At the DFT (PBEsol) level, the (11-20) surface of MnFeNi (P3m1) (4.9 Å film) (remark: doubtful) shows a work function of 4.56 eV.
At the DFT (PBE) level, the (11-20) surface of C<sub>2</sub>HfSi (#160) (5.0 Å film) shows a work function of 3.53 eV.
According to DFT (PBEsol), a film with its surfaces parallel to the (10-10) planes of Ga-Al compound GaAl (about 8 Å thick ({211} on the underlying cubic axes), with Zn for the outermost Al) has a work function of 4.18 eV.
At the DFT (PBEsol) level, the (110) surface of Ta-Ni compound TaNi<sub>2</sub> (#139) (6.7 Å film) shows a work function of 4.35 eV.